ordered AlSb<sub>0.5</sub>As<sub>0.5</sub> (space group P-4m2), substitutional Hf on the Al site (Hf<sub>Al</sub>), atomically ordered alloy
functional: DD-RSH-CAM
remark: spin-orbit coupling matters here, and is left out; less sure for a partly filled d or f shell; this method missed its lab check
(0/1+) donor level above the valence band: 1.18 eV
donor ionization energy (0/1+): 0.25 eV

m-HfO<sub>2</sub>, substitutional Sn on the Hf site next to interstitial Cu (Sn<sub>Hf</sub>–Cu<sub>i</sub>), most stable configuration of each charge state
functional: DD-r2SCAN
remark: not checked against measurements
(1+/2+) double donor level above the valence band: 3.07 eV
pressure derivative of the (+2/+1) level position above the valence-band maximum: 1 meV/GPa
linear pressure coefficient of E<sub>CBM</sub> − ε(+2/+1): 6 meV/GPa

diamond cubic Si (space group Fd-3m), As on Si's site next to interstitial Cl, net spin 1 μB at charge +1 and 0 μB at charge 0, in a metastable form at charge 0
functional: r2SCAN meta-GGA
remark: one charge is never the lowest (negative U); this method missed its lab check
(0/1+) donor level above the valence band: 0.56 eV
donor ionization energy (0/1+): 0.21 eV

zinc-blende GaAs (space group F-43m), Te on As's site next to a vacancy of Ga, net spin 2 μB at charge 0 and 1 μB at charge -1
functional: r2SCAN meta-GGA
remark: depends on the cell's size; this method missed its lab check
acceptor ionization energy (1-/0): 0.20 eV
(1-/0) acceptor level below the conduction band: 0.76 eV

vacancy of Pt beside an adatom of H in free-standing monolayer 1T-PtSe2
functional: r2SCAN+rVV10 with spin–orbit coupling
remark: depends on the cell's size; an unsure charge correction; such values missed their lab check
(1+/2+) double donor level above the valence band: -0.94 eV
(1+/2+) double donor level below the conduction band: 2.33 eV
(+2/+1) transition level referenced to vacuum: -6.69 eV

zinc-blende ZnSe (space group F-43m), As on Se's site, net spin 0 μB at charge +1 and 1 μB at charge 0
functional: HSE06 hybrid DFT
(0/1+) donor level above the valence band: 0.20 eV
donor ionization energy (0/1+): 2.22 eV

zinc-blende ZnS (space group F-43m), Si on S's site
functional: r2SCAN with HSE06 band edges
remark: may be too deep; the host's gap may be too narrow
(1+/2+) double donor level above the valence band: 0.62 eV
(1+/2+) double donor level below the conduction band: 2.75 eV
(0/1+) donor level above the valence band: 1.03 eV
donor ionization energy (0/1+): 2.34 eV

alpha-Al2O3 (space group R-3c), C on O's site
functional: DD-RSH-CAM
remark: the carriers may be the host's own; a charge may not be stable; the host's gap may be too wide
(4+/5+) transition level above the valence band: 2.12 eV
(4+/5+) transition level below the conduction band: 7.87 eV